DFT results

r2SCAN on r2SCAN+rVV10 geometries run on bare TiN(100), surface Ti atom (bonded to 5 N, and to O of the adsorbate; 0.5 Å above the adsorbate-free surface's top heavy atom) beside the adsorbed product of the step RuO4 → RuO3* + O*, coverage 0.86 per nm² (remark: may be in another magnetic state; the product may have lower forms; may include a change of magnetic state) finished: Bader charge on Ti in the core-hole state, including the charge of the hole = 1.70 e, spin magnetic moment localised on the titanium site with the core-level vacancy present = -0.80 μ_B